Simulation summary

Calculations on CaMnPb2 (I4/mmm) with PET-OMat-S (machine-learned potential) (remark: not the ground state) yield a C44 of 1.88 GPa and a νH of 0.385.
With PET-OMat-S (machine-learned potential), we obtain for LaCeH6 (R-3m) a C44 of 24.87 GPa.
With PBEsol, we obtain for Ga3SbAs2 (P3m1) a C44 of 32.93 GPa, a νH of 0.257, an empirically estimated Vickers hardness of 5.358 GPa, an isotropic aggregate VP of 4.486 km/s, a polycrystalline transverse sound velocity of 2.565 km/s and a θD from the mean sound velocity of 291.5 K.
With PET-OMAD-S (machine-learned potential), we obtain for HfV4Si3 (I4/mcm) a C44 of 72.04 GPa, a νH of 0.261, an isotropic aggregate VP of 6.547 km/s, a polycrystalline transverse sound velocity of 3.725 km/s and a θD from the mean sound velocity of 514.0 K.